Simulation summary

PtCdPb, (110) film, about 9 Å thick, with Ag for the outermost Cd | PBE (remark: doubtful) | density of states within about 0.2 eV of the Fermi energy 0.481 states/eV per atom
HfTa2C3(0 0 1) surface in I4/mmm, no. 139, 13.5 Å film | PBEsol | density of states within about 0.2 eV of the Fermi energy 0.326 states/eV per atom
WMo2 in I4/mmm | PBEsol | density of states within about 0.2 eV of the Fermi energy 0.562 states/eV per atom | Fermi-surface average of v_F 7.127 10⁵ m/s
TiSnS2Se2 in Cm, sheet, 1 layer | LDA | density of states within about 0.2 eV of the Fermi energy 0.221 states/eV per atom